BiPTe2S4 [P1] / DFT (r2SCAN) (remark: doubtful: it includes the strain energy of another functional's geometry) / formation energy per atom -0.13 eV atom⁻¹
Pt4 S1 [P-42₁c] / MS-PBEl / V/N 14.9 Å³/atom
Au2 Ga1 Sn2 [Cmc2₁] / hybrid DFT (HSE06) / formation energy per atom -0.11 eV atom⁻¹
F6 Na1 Rh1 [R-3] / WC / average DOS within approximately ±0.2 eV of the Fermi level 0.851 states/eV per atom / near-EF spin polarization -99.98 % / largest local magnetic moment (spin contribution) 1.113 μB
zirconium disilicide [Cmcm] / hybrid DFT (HSE06) / average DOS within approximately ±0.2 eV of the Fermi level 0.211 states/eV per atom
Pb6S2SeTe3 [C2/m], +0.75% biaxial strain in the (001) plane / DFT (r2SCAN) / unit-cell edge length a 7.763 angstrom / b-axis length 13.44 angstrom / lattice parameter c 7.646 angstrom / mass per unit volume 7.826 g/cm^3 / mean nearest-neighbour distance 3.088 angstrom / minimum first-shell distance around Pb 3.034 angstrom
FeZn2 [Pnma] / DFT (r2SCAN) / average DOS within approximately ±0.4 eV of the Fermi level 0.397 states/eV per atom / near-EF spin polarization -32.24 % / largest local magnetic moment (spin contribution) 2.602 μB
Fe8Co4SnGe3 [P-43m] / r²SCAN-L / magnetic moment 1.33 μ_B/atom